Computed values

crystal & space group & case & functional & lattice constant a [Å] & lattice constant b [Å] & lattice constant c [Å] & mean distance from the doped site to its 8 nearest neighbours [Å] & change in volume per atom [%] \\
\hline
SnIn$_{2}$Ba$_{5}$ & Fmmm & As substitutional on Sn, 1 out of 4 & r2SCAN meta-GGA & 12.64 & 12.67 & 17.41 & 3.599 & -2.005 \\